DFT results

According to DFT-HSE06, the (100) surface plane of Ir2Nb2Mg in P4/mbm (d_slab = 11.5 Å) has a DOS within ~0.2 eV of E_F of 0.639 states/eV per atom.